Calculated properties

We ran r2SCAN on an O atom (bonded to 2 In, 1 Ga and 1 Zn; 3.22 Å from the defect) at interstitial H (charge -1; as H on metal; nearest metals In at 1.8 Å, Zn at 2.3 Å, In at 2.8 Å, Zn at 3.0 Å and Zn at 3.1 Å) in In-Ga-Zn oxide (amorphous, 4:2:3 metal atomic ratio) (remark: not checked against measurements; a learned potential made the glass; usually not the lowest form at this charge; without the cell's charged background, about 0.2 eV higher per unit of positive charge; with the core hole its sign may differ) and found that its O 1s XPS binding energy shift (initial-state approximation) referenced to the mean of all O sites in the defect-free film is 0.17 eV and its initial-state ΔBE(O 1s) vs. the same atom without the defect is 0.07 eV.
We ran r2SCAN on an O atom (bonded to 2 Ga and 1 Zn; 2.74 Å from the defect) at an O vacancy holding two H (charge 0; as two H on metals; the missing O was bonded to 1 In, 1 Ga and 1 Zn; nearest metals Ga at 1.8 Å, Zn at 2.2 Å, In at 2.3 Å, Zn at 2.8 Å and Ga at 3.6 Å) in amorphous-phase InGaZnO₄ (remark: not checked against measurements; a learned potential made the glass; includes a lasting rearrangement of the glass; with the core hole its sign may differ) and found that its O 1s XPS binding energy shift (initial-state approximation) referenced to the mean of all O sites in the defect-free film is 0.06 eV and its initial-state ΔBE(O 1s) vs. the same atom without the defect is 0.07 eV.